Simulation summary

the acid dissociation [Au(HSO4)(OH)(H2O)2]⁺ ⇌ [Au(SO4)(OH)(H2O)2] + H⁺ in water (ligand, in any protonation state: sulfate) was studied in r²SCAN-D4/SMD//B3LYP-D4 with no outer waters and a literature proton hydration energy (remark: the same calculation in ωB97M-V/SMD missed its lab check; the method's mean absolute error on like measurements is 4.0 log units), where its acid dissociation exponent at 25 °C equals -10.2.
Within DFT-LDA, the polar Pca2₁ phase of Hf0.5Zr0.5O2 with 12.5 cat.% Ti ((001) film at +2% biaxial strain, one quasi-random Hf14Zr14Ti4O64 cell, uniform polarization reversal with the polar and spacer layers swapping roles) (remark: not checked against measurements) is found to have a ferroelectric switching barrier of 4.8 meV per formula unit, an energy difference between the reversed and initial states at fixed dopant positions of -1.6 meV per formula unit and a half the switched polarization along c of 45.4 μC/cm2.
Within BEEF-vdW on rev-vdW-DF2 geometries, an ordered monolayer of the phosphonic acid C10H6F17O3P (R-PO(OH)2 → RPO3* + H2, R = 1H,1H,2H,2H-perfluorodecyl) on adsorbate-free Co(0001) surface (2.72 molecules per nm², 1 per cell) (remark: this kind of calculation missed its lab check; such changes were mostly too negative) is found to have a WF shift vs. uncoated substrate of 0.91 eV.
one Ru adatom at the triangular-microfaceted B step of the Mg(0001) surface was studied in r²SCAN+rVV10 (remark: this method missed its lab check on barriers; the search for paths was incomplete; the adatom is metastable, as it's lower once it enters or rearranges the surface; it may sink or react before it hops; a saddle lies slightly off the traced path; functionals disagree on its spin), where its migration barrier on the upper terrace, by hopping equals 0.111 eV, its barrier to adatom hopping along the ascending step edge, on the lower terrace side equals 0.174 eV, its Ehrlich–Schwöbel barrier via hopping (saddle-point energy at the step minus that on the terrace) equals 0.710 eV, its step-descent barrier by exchange, from the upper step edge equals 0.033 eV and its ES barrier for descent by exchange, E_saddle(step) − E_saddle(terrace) equals -0.078 eV.
An O atom (neighbours Ga at 1.80 Å (which has 3 O), Ga at 1.91 Å (4 O), Zn at 1.96 Å (4 O); 4.36 Å from the defect) at an O vacancy holding one H (charge 0; as H on metal; the missing O was bonded to 2 In and 2 Zn; nearest metals In at 2.0 Å, Zn at 2.2 Å, Zn at 2.2 Å, In at 2.2 Å and Ga at 2.7 Å) in a-InGaZnO4 at a low density of 5.24 g/cm³ was studied in r²SCAN (remark: not checked against measurements; a learned potential made the glass; it may ionize in a larger cell; this form is never the stable one in HSE06), where its ¹⁷O isotropic hfcc equals -49.9 MHz, its principal value of A(¹⁷O) with the smallest magnitude equals -35.3 MHz, its intermediate-magnitude principal value of the ¹⁷O hyperfine tensor equals -35.5 MHz and its ¹⁷O HFC tensor principal value of greatest magnitude equals -78.9 MHz.
Within LC-ωPBE-D3(BJ)/SMD//B3LYP-D4, the Si-N cleavage reaction in silicon nitride wet etching by aqueous H2PO4⁻ (model cluster Si(OH)2F-NHSiH3) (3 further explicit waters, etchant at 1 mol/L, associative path) (remark: this method missed its lab check; ωB97M-V's Si-N barriers are far below those from measured etch rates) is found to have a Gibbs free energy of activation ΔG‡ at 25 °C for the greatest climb from the reactants or any previously reached minimum of 30.9 kJ mol⁻¹ and a base-10 logarithm of the per-bond Eyring rate in s⁻¹ at 25 °C and an etchant concentration of 1 mol L⁻¹ of 7.4.
Within rev-vdW-DF2, the band of the symmetric C-H stretch of CH3 bonded to Hf (one mode per cell) at the reacting site after the step O-H* + Hf(MeCp)2Me(OMe) → O-Hf(MeCp)Me(OMe)* + MeCpH on OH-terminated α-cristobalite SiO2(101) with 4.9 single Si-OH groups per nm² (1.6 nm² cell) (remark: such values missed their lab check in r2SCAN+rVV10; the product may have lower forms) is found to have a ν̃_harm of 2910 cm⁻¹.
Within harmonic transition-state theory on RPBE//rev-vdW-DF2, the reaction Rh(cod)(Cp)* → Rh(cyclo[CCHCHCHCH])(cod)* + H* on Rh(111) precovered with 7.6 O per nm² (1.57 nm² cell, cod: 1,5-cyclooctadiene) (remark: the layer has a lower arrangement that the search missed; the layer rearranges into a higher form than its reference, and a lower one may exist; the search may have missed a lower arrangement of the layer; any barrier to entering the layer is left out; may be too fast, as any rise to the separated fragments isn't counted) is found to have a log10 of the reactive sticking coefficient at 300 °C, neglecting site blocking by the layer of -13.8.
Within HSE, Mg on In's site next to a vacancy of In in bixbyite In2O3 in Ia-3 (in its lowest form at each charge) (remark: the supercell may bias an open shell's anisotropy; not checked against measurements) is found to have an algebraically smallest eigenvalue of P_ij, the elastic dipole tensor, in the 0 charge state (positive if the crystal expands) of -1.4 eV, an intermediate eigenvalue of the elastic dipole tensor in charge state 0 (positive for lattice expansion) of -0.6 eV and a largest eigenvalue of the defect force-dipole tensor at charge 0 (positive when the defect expands the lattice) of 4.7 eV.
a single Bi adatom at an A step (with a square microfacet) of Ni(111) was studied in RPBE (remark: the same calculation in r2SCAN+rVV10 missed its lab check on barriers), where its migration barrier on the upper terrace, by hopping equals 0.074 eV, its barrier to adatom hopping along the ascending step edge, on the lower terrace side equals 0.271 eV, its E_a for step descent by hopping (initial state at the upper step edge) equals 0.496 eV, its Ehrlich–Schwöbel barrier via hopping (saddle-point energy at the step minus that on the terrace) equals 0.460 eV, its step-descent barrier by exchange, from the upper step edge equals 0.440 eV and its ES barrier for descent by exchange, E_saddle(step) − E_saddle(terrace) equals 0.405 eV.
The band of the scissor of NH2 bonded to Si (2 modes per cell) at the reacting site after the step N-H* + RuCp2 → N-Ru(C5H5)* + CpH on β-Si3N4(0001) with 6.0 NH2 and 6.0 NH per nm² (1.5 nm² cell) was studied in GGA-PBEsol (remark: such values missed their lab check in r2SCAN+rVV10; the product may have lower forms), where its harmonic freq. (intensity-weighted avg.) equals 1406 cm⁻¹.
Ga substituting for Al neighboring Zn substituting for Al (Ga_Al–Zn_Al) in wurtzite aluminum nitride (charge +1, spin 1, about Cs symmetry, nucleus: N with 2 Al at 1.90 Å, 1 Ga at 1.98 Å and 1 Zn at 2.11 Å, 3.25 Å from the atom with the most spin) was studied in HSE, where its p-orbital spin population in the atom's PAW sphere equals 0.379 electrons.
Within harmonic transition-state theory on RPBE//rev-vdW-DF2, the reaction MoCl4* + SiI3* → MoCl3* + SiClI3* on Mo/Si-terminated tetragonal MoSi2(110) is found to have a log10 of the forward reaction rate per site in s⁻¹ at unit coverages and 200 °C of -1.3, a log10 of the forward reaction rate per site in s⁻¹ at unit coverages and 300 °C of 1.2, a log10 of the forward reaction rate per site in s⁻¹ at unit coverages and 400 °C of 3.0 and a 300 °C reverse rate constant per site at unit coverages, log10(k/s⁻¹) of 7.4.
Within RPBE on r²SCAN geometries, slip by 1/2[01-1] on the (011) plane in titanium digermanide (TiGe2) in Fddd (between atomic planes 2.18 Å apart, axes b < a < c) (remark: not checked against measurements) is found to have an unstable stacking energy, atoms relaxed laterally as well as along the fault normal of 1084 mJ/m².
Within HSE06 ΔSCF on r²SCAN geometries, an In atom (with a share of the trapped electrons; neighbours O at 2.09, 2.16, 2.25 and 2.28 Å; nearest metal In at 2.84 Å; 1.96 Å from the defect) at an O vacancy (charge 0; the missing O was bonded to 4 In; nearest metals In at 1.4 Å, In at 2.0 Å, In at 2.4 Å, In at 2.8 Å and Zn at 3.7 Å) in amorphous ternary oxide containing indium and zinc in a mole ratio of 2 to 1 (remark: not checked against measurements; a learned potential made the glass) is found to have an In 3d binding energy relative to the average for indium in the defect-free film of -0.14 eV.
An In atom (bonded to 6 O; 3.04 Å from the defect) at interstitial H (charge -1; as a hydroxyl; nearest metals Zn at 2.5 Å, Zn at 2.7 Å, In at 2.8 Å, In at 2.8 Å and In at 3.0 Å) in amorphous ternary oxide containing indium and zinc in a mole ratio of 1 to 1 was studied in LAK on r²SCAN geometries (remark: such values missed their lab check, which had only other elements; a learned potential made the glass; it may ionize in a larger cell; metals trap two of the electrons, and in HSE06 such forms are almost never as stable as charge +1), where its QCC C_Q for In-115 equals -188 MHz.